Formula & Case & Theory & Remark & Minimum lithium–carbon separation within the combined coordination environment of Li and its starting site [angstrom] & Radial force constant for the shortest Li–C contact (counting C atoms neighbouring Li or its unrelaxed site) [eV/Å²] & Lithium–carbon separation (2nd–3rd closest C atoms neighbouring Li or its initial position) [angstrom] & k_stretch(Li–C) for the 2nd–3rd nearest C neighbouring Li or its starting site [eV/Å²] & Interatomic distance from Li to each of its 2 nearest Si among the neighbours of Li and of its original site [angstrom] & Li–Si bond-stretching force constant k (2 closest Si among the neighbours of Li and of its original site) [eV/Å²] \\
\hline
4H-SiC & Li_C center, 4H polytype, quasi-cubic (k) C site, charge +1, Li relaxed off the site, like an interstitial beside a vacancy & HSE06 hybrid DFT & from a small supercell, whose images affect the defect strongly & 1.89 & 5.7 & 1.93 & 4.7 & 2.21 & 6.0 \\